Computed values

According to CCSD(T)//PBE0-D3(BJ), the gas-phase reaction HfCp2(OH)2 → HfCp2(OH) + OH (remark: not checked against measurements) has a bond dissociation enthalpy at 298 K of 473.8 kJ mol⁻¹.